ordered Zr0.5Ti0.5SeS (P2/m, monoclinic) by HSE06+D3(BJ) → calculated band gap 0.65 eV
CaLaPt4Sn2 (P-6m2, hexagonal), Cd-for-Sn substitution, sublattice concentration 1/8 by DFT-HSE06 (remark: doubtful: it includes the strain energy of another functional's geometry) → substitution energy 0.70 eV
ordered Sn0.5Ge0.5Se0.5Te0.5 (Pm, monoclinic) by rev-vdW-DF2 → volume 27.6 Å³ per atom
AuGe3Sr2 (Fmmm, orthorhombic), Cd-for-Au substitution, sublattice concentration 1/4 by r2SCAN+SOC (remark: doubtful: it includes the strain energy of another functional's geometry) → substitution energy 1.25 eV
hexagonal GdInO3, Y-for-Gd substitution (site 2 of 2), sublattice concentration 1/6 by DD-r2SCANH → calculated widest gap near the Fermi level 4.118 eV, calculated gap between filled and empty levels 4.118 eV, net spin moment of the cell 35 μB, largest spin moment on one atom 6.802 μB
Ba2S (P4/nmm, tetragonal) by r2SCAN+SOC → density of states within about 0.4 eV of the Fermi level 0.761 states/eV per atom
cubic double perovskite AlNbO6Sr2, Sc-for-Nb substitution, sublattice concentration 1/4 by MACE-MPA-0 (machine-learned potential) → substitution energy 1.90 eV
FeCoPt4Ni4 (P4mm), (110) surface, 3.8 Å film by DFT-HSE06 (remark: doubtful) → spin polarisation near the Fermi level -12.57 %
IrRu2Si3 (110) surface (P4/mmm, tetragonal), 10.4 Å thin film by HSEsol (remark: doubtful: it includes the strain energy of another functional's geometry) → surface energy 1.12 J/m²
BrCl2LiMg (001) surface (P21/m, monoclinic), 9.0 Å thin film by rVV10 → ionization potential 7.73 eV
Au2BaGaGe (Cmme, orthorhombic), Cu-for-Ga substitution, sublattice concentration 1/6 by r2SCAN+SOC (remark: doubtful: it includes the strain energy of another functional's geometry) → substitution energy 0.91 eV
SeSr6Te5 (C2/m, monoclinic), Cl-for-Te substitution (site 1 of 3), sublattice concentration 1/15 by DFT-HSE06 (remark: doubtful: it includes the strain energy of another functional's geometry) → substitution energy 0.36 eV